Calculated properties

According to HSE06 on r2SCAN geometries, a Zn atom (neighbours O at 1.94, 1.97, 2.00 and 2.00 Å; nearest metal Ga at 3.05 Å; 2.59 Å from the defect) at interstitial H (charge +1; as a hydroxyl; nearest metals Zn at 2.4 Å, In at 2.4 Å, Zn at 2.6 Å, Ga at 2.7 Å and Zn at 2.9 Å) in amorphous In-Ga-Zn oxide (In:Ga:Zn = 2:2:1) (remark: such values missed their lab check; a learned potential made the glass) has a ⁶⁷Zn quadrupolar coupling constant C_Q of 25.4 MHz and an asymmetry parameter η of the electric field gradient tensor of 0.53.

According to r²SCAN, a Zn atom (neighbours O at 1.92, 1.96, 1.99 and 2.20 Å; H at 1.69 Å; nearest metal Zn at 2.73 Å; 1.69 Å from the defect) at interstitial H (charge -1; as H on metal; nearest metals Zn at 1.7 Å, In at 1.9 Å, In at 2.6 Å, Zn at 2.7 Å and In at 3.0 Å) in amorphous In-Ga-Zn oxide (In:Ga:Zn = 2:1:1) (remark: such values missed their lab check; a learned potential made the glass; usually not the lowest form at this charge) has a ⁶⁷Zn quadrupolar coupling constant C_Q of 17.1 MHz and an asymmetry parameter η of the electric field gradient tensor of 0.20.

According to HSE06 on r2SCAN geometries, a Zn atom (bonded to 4 O; to 5 O without the defect; 2.54 Å from the defect) at an O vacancy (charge 0; the missing O was bonded to 1 In and 3 Zn; nearest metals Zn at 1.6 Å, Zn at 1.8 Å, In at 1.9 Å, Zn at 2.5 Å and Ga at 3.3 Å) in InGaZnO4 (amorphous) (remark: such values missed their lab check; a learned potential made the glass) has a ⁶⁷Zn quadrupolar coupling constant C_Q of -25.4 MHz.

At the r2SCAN with semicore states level, a Zn atom (bonded to 5 O at 1.95 to 2.28 Å) in gallium zinc oxide (amorphous, 1 Ga per 5 Zn) (defect-free, quenched sample 1) (remark: such values missed their lab check; a learned potential made the glass) shows a ⁶⁷Zn quadrupolar coupling constant C_Q of -26.5 MHz.

According to r²SCAN, a Zn atom (with a share of the trapped electrons; neighbours O at 1.99, 2.04 and 2.05 Å; nearest metal Zn at 2.37 Å; 2.03 Å from the defect) at interstitial H (charge -1; as a hydroxyl; nearest metals Zn at 2.0 Å, Zn at 2.2 Å, Zn at 2.6 Å, In at 2.6 Å and Zn at 2.7 Å) in indium zinc oxide (amorphous, 1 In per 3 Zn) (remark: such values missed their lab check; a learned potential made the glass; it may ionize in a larger cell; metals trap two of the electrons, and in HSE06 such forms are almost never as stable as charge +1) has a ⁶⁷Zn quadrupolar coupling constant C_Q of 17.4 MHz and an asymmetry parameter η of the electric field gradient tensor of 0.33.

According to r²SCAN, a Zn atom (bonded to 5 O; 3.78 Å from the defect) at an O vacancy (charge +2; the missing O was bonded to 2 In and 1 Ga; nearest metals Ga at 2.2 Å, In at 2.5 Å, In at 2.6 Å, Ga at 3.1 Å and In at 3.4 Å) in amorphous In-Ga-Zn oxide (In:Ga:Zn = 1:4:1) (remark: such values missed their lab check; a learned potential made the glass) has a ⁶⁷Zn quadrupolar coupling constant C_Q of 14.5 MHz and an asymmetry parameter η of the electric field gradient tensor of 0.61.

According to LAK on r2SCAN geometries, a Zn atom (bonded to 3 O; 3.81 Å from the defect) at an O vacancy (charge 0; the missing O was bonded to 1 In, 1 Ga and 1 Zn; nearest metals Ga at 1.4 Å, In at 1.8 Å, Zn at 2.5 Å, In at 3.5 Å and In at 3.5 Å) in amorphous 1:1:4 indium-gallium-zinc oxide (remark: such values missed their lab check; a learned potential made the glass) has a ⁶⁷Zn quadrupolar coupling constant C_Q of 54.8 MHz.

At the LAK on r2SCAN geometries level, a Zn atom (neighbours O at 1.97, 2.00 and 2.00 Å; H at 1.76 Å; nearest metal In at 3.08 Å; 1.76 Å from the defect) at an O vacancy holding two H (charge +2; as one H on metal and a hydroxyl; the missing O was bonded to 1 In and 3 Zn; nearest metals In at 2.0 Å, Zn at 2.1 Å, Zn at 2.3 Å, Zn at 2.8 Å and Zn at 3.1 Å) in amorphous 3:1:1 indium-gallium-zinc oxide (remark: such values missed their lab check; a learned potential made the glass) shows a ⁶⁷Zn quadrupolar coupling constant C_Q of 20.2 MHz and an asymmetry parameter η of the electric field gradient tensor of 0.48.

According to LAK on r2SCAN geometries, a Zn atom (bonded to 4 O; to 5 O without the defect; 3.85 Å from the defect) at an O vacancy holding one H (charge +1; as H on metal; the missing O was bonded to 2 Ga and 1 Zn; nearest metals Ga at 1.7 Å, Zn at 2.9 Å, Ga at 3.0 Å, Zn at 3.4 Å and Zn at 3.4 Å) in gallium zinc oxide (amorphous, 1 Ga per 2 Zn) (remark: such values missed their lab check; a learned potential made the glass) has a ⁶⁷Zn quadrupolar coupling constant C_Q of -27.4 MHz.

According to LAK on r2SCAN geometries, a Zn atom (bonded to 4 O; 3.40 Å from the defect) at an O vacancy (charge +2; the missing O was bonded to 3 In and 2 Zn; nearest metals In at 2.0 Å, In at 2.4 Å, Zn at 2.5 Å, Zn at 2.7 Å and In at 2.7 Å) in indium zinc oxide (amorphous, 1 In per 1 Zn) (remark: such values missed their lab check; a learned potential made the glass) has a ⁶⁷Zn quadrupolar coupling constant C_Q of 25.9 MHz.

According to HSE06 on r2SCAN geometries, a Zn atom (bonded to 4 O; 2.40 Å from the defect) at interstitial H (charge -1; as a hydroxyl; nearest metals Zn at 2.4 Å, Zn at 2.5 Å, Ga at 2.5 Å, Zn at 2.8 Å and In at 3.1 Å) in amorphous 1:3:2 indium-gallium-zinc oxide (remark: such values missed their lab check; a learned potential made the glass; metals trap two of the electrons, and in HSE06 such forms are almost never as stable as charge +1; includes a lasting rearrangement of the glass; the sign means little, as η is near 1) has a ⁶⁷Zn quadrupolar coupling constant C_Q of -17.5 MHz.

At the HSE06 on r2SCAN geometries level, a Zn atom (bonded to 4 O; 2.92 Å from the defect) at interstitial H (charge -1; as H on metal; nearest metals In at 1.8 Å, In at 1.9 Å, Zn at 2.2 Å, Zn at 2.9 Å and Zn at 3.2 Å) in amorphous 1:1:2 indium-gallium-zinc oxide (remark: such values missed their lab check; a learned potential made the glass; usually not the lowest form at this charge; includes a lasting rearrangement of the glass) shows a ⁶⁷Zn quadrupolar coupling constant C_Q of 23.1 MHz.